crystal  space group  functional  ΔE_f [eV/atom]
Cu2Ca2Sr  Cmc2_1  DFT (r2SCAN)  -0.1